Calculated properties

## InNi₂Sb (No. 31), -1.5% uniaxial strain along [010]
DFT (PBE) results
volume per atom: 17.1 A^3/atom

## TiWO₄ (No. 65), +2.25% uniaxial strain along [001]
DFT (LDA) results
N(EF): 0.570 states/eV per atom
strain-induced change in total energy: 4.843 meV/atom
uniaxial stress σ (positive in tension): 6.558 GPa

## GeSi3O8 (P3), -1% biaxial strain in the (0001) plane
DFT (PBEsol) results
electron effective mass: 1.37 m_0

## Ga6NSb5 (Cm)
DFT (PBEsol) results
volume per atom: 25.0 A^3/atom

## HfRuB (P-62m)
DFT (PBEsol) results
ΔEf: -0.79 eV per atom

## rock-salt sodium fluoride (No. 225), +2% biaxial strain in the (001) plane, other dimensions held
DFT (PBE) results
calculated energy gap: 5.82 eV
lab value: unstrained NaF (NaCl structure, Fm-3m): band gap = 11.6 eV

## In₂NAs (No. 160)
PET-MAD-S 1.6 (machine-learned potential) results
softest optical mode frequency at q = 0 (negative if unstable): 61.21 cm-1

## Ti2InC (P63/mmc), -0.75% biaxial strain in the (11-20) plane
PET-OMAD-S (machine-learned potential) results
volume per atom: 14.5 A^3/atom